DFT results

At the DFT-HSE06 level, phosphorus replacing oxygen (5-fold site) in orthorhombic SrSnO3 [Pnma] (substituted fraction x = 1/24) shows a lattice constant a of 5.808 Å, a lattice constant b of 8.125 Å, a lattice constant c of 5.806 Å, a mean distance from the doped site to its 2 nearest neighbours of 2.375 Å and a change in volume per atom of 3.886 %.
At the DFT-r2SCAN level, ScInO3 [R3] shows a lattice constant a of 5.452 Å and a lattice constant c of 15.03 Å.
According to rVV10, copper replacing titanium in TiS3 [P21/m] (substituted fraction x = 1/8) has a lattice constant a of 5.091 Å, a lattice constant b of 3.452 Å, a lattice constant c of 8.890 Å, a mean distance from the doped site to its 8 nearest neighbours of 2.688 Å and a change in volume per atom of 2.161 %.
At the DFT-r2SCAN level, BaCaZn [C2/m] shows a lattice constant a of 16.56 Å, a lattice constant b of 4.543 Å, a lattice constant c of 6.423 Å, a density of 3.457 g/cm³, a mean distance to the nearest neighbour of 3.038 Å and a β of the conventional cell of 105.1 °.
According to DFT-r2SCAN, germanium replacing gallium in chalcopyrite CuGaTe2 [I-42d] (Ge doping level: 12.5%) has a lattice constant a of 6.051 Å, a lattice constant c of 12.05 Å, a mean distance from the doped site to its 4 nearest neighbours of 2.756 Å and a change in volume per atom of 0.889 %.
According to DFT-r2SCAN, Ti4CrN5 [I4/mmm] (remark: not the ground state) has a lattice constant a of 2.985 Å, a lattice constant c of 21.05 Å, a density of 5.554 g/cm³, a mean distance to the nearest neighbour of 2.085 Å and a shortest distance between two atoms of 2.066 Å.
At the DFT-r2SCAN level, phosphorus replacing selenium (next to 4 Zn) in CdZn7S6Se2 [P1] (substituted fraction x = 1/4) shows a lattice constant a of 3.852 Å, a lattice constant b of 6.764 Å, a lattice constant c of 13.38 Å, a mean distance from the doped site to its 4 nearest neighbours of 2.321 Å and a change in volume per atom of -0.870 %.
At the DFT-r2SCAN level, zinc replacing gallium in Ba2Pt5Ga4 [Fmmm] (substituted fraction x = 1/12) shows a lattice constant a of 5.774 Å, a lattice constant b of 10.26 Å, a lattice constant c of 15.30 Å, a mean distance from the doped site to its 5 nearest neighbours of 2.581 Å and a change in volume per atom of -0.214 %.
At the DFT-r2SCAN level, Rb substituting for K in KH3O2 [P21/c] (1 in 8) shows a lattice constant a of 5.827 Å, a lattice constant b of 5.770 Å, a lattice constant c of 7.898 Å, a mean distance from the doped site to its 18 nearest neighbours of 2.971 Å and a change in volume per atom of 1.625 %.
At the DFT-r2SCAN level, zirconium replacing tungsten (15-fold site) in W5Si3 [C2/c] (substituted fraction x = 1/20) (remark: doubtful: a label or description may not fit the structure that was computed) shows a lattice constant a of 10.86 Å.
According to DFT-PBEsol, CrAsSe [P213] has a lattice constant a of 6.026 Å, a density of 6.249 g/cm³, a mean distance to the nearest neighbour of 2.464 Å and a shortest distance between two atoms of 2.445 Å.
At the DFT-r2SCAN level, InAl4P4Sb [R3m] shows a lattice constant a of 4.028 Å and a lattice constant c of 49.43 Å.
At the DFT-r2SCAN level, Zr3TiO8 [P-43m] shows a lattice constant a of 5.078 Å.
At the DFT-PBEsol level, a slab cut parallel to the (010) plane of RuIrCo3 (film thickness ~7 Å, plane indexed on the ordered lattice) shows a lattice constant a of 2.574 Å, a lattice constant b of 12.69 Å, a mean distance to the nearest neighbour of 2.447 Å and a height between the outermost atoms of 5.207 Å.
At the DFT-r2SCAN level, copper replacing magnesium in MgLa2SiO6 [R-3] (substituted fraction x = 1/7) shows a lattice constant a of 5.405 Å, a lattice constant c of 13.14 Å, a mean distance from the doped site to its 6 nearest neighbours of 2.054 Å and a change in volume per atom of 0.212 %.
According to DFT-r2SCAN, Hg3Zn4S7 [I-4m2] has a lattice constant a of 3.938 Å and a lattice constant c of 39.93 Å.